{"formula": "Ru", "sg": "#194", "case": "stretched along [2-1-10] with all other stress components relaxed to a constant 2 GPa hydrostatic tension, stress and strain in excess of their hydrostatic values", "xc": "r2SCAN", "separation of the neighboring ruthenium atoms pulled apart most under tensile loading to 12.5% strain [angstrom]": 3.049, "separation of the neighboring ruthenium atoms pulled apart most under tensile loading to 13.8% strain [angstrom]": 3.083, "separation of the neighboring ruthenium atoms pulled apart most under tensile loading to 15% strain [angstrom]": 3.116}